| Compound | Symmetry | Case | Method | Average DOS within approximately ±0.4 eV of the Fermi level [states/eV per atom] |
|---|---|---|---|---|
| La2Ir3PdAl4 | #115 | neutral antisite Al on the Pd sublattice, 40-atom supercell | GGA-PBEsol | 0.656 |
| Ta4Nb3 | #166 | neutral Nb vacancy (next to 1 Nb and 7 Ta), 28-atom supercell | HSE | 1.021 |
| MgNi4Sb | #216 | Zn dopant on a Mg site, 1 of 4 replaced | MS-B86bl | 0.901 |
| Zr7C2N5 | #12 | neutral Zr vacancy (site 3 of 4), 42-atom supercell | r2SCAN+SOC | 0.226 |